CsAgS [#129]
functional: DFT-PBEsol
average electron effective mass: 0.22 m0

BaSr$_{2}$Lu$_{4}$O$_{9}$ [#146]
functional: DFT-PBEsol
average electron effective mass: 0.39 m0

Ca$_{2}$SCl$_{2}$ [#164]
functional: vdW-DF3-opt2
average electron effective mass: 0.66 m0

Ba$_{2}$PbGeO$_{6}$ [#4]
functional: DFT-r2SCAN
average electron effective mass: 0.57 m0

CsOsF$_{6}$ [#166]
functional: HISS
average electron effective mass: 6.06 m0

KTaAs$_{2}$ [#122]
functional: DFT-PBEsol
average electron effective mass: 0.69 m0

Na$_{2}$PbGeTeSe$_{3}$ [#8]
functional: DFT-r2SCAN
average electron effective mass: 0.41 m0

BeCu$_{2}$Br$_{2}$Cl$_{2}$ [#42]
functional: PBEsol+D3(BJ)
average electron effective mass: 0.28 m0

Mg$_{2}$Cd$_{3}$SSe$_{4}$ [#160]
functional: r²SCAN+D3(BJ)
average electron effective mass: 0.15 m0

LiCuHgSiS$_{4}$ [#82]
functional: HISS
average electron effective mass: 0.26 m0

AgZn2AlSe4 [I-42m]
functional: DFT-PBEsol
average electron effective mass: 0.10 m0

K$_{2}$CdSiSe$_{4}$ [#121]
functional: HSEsol
average electron effective mass: 0.24 m0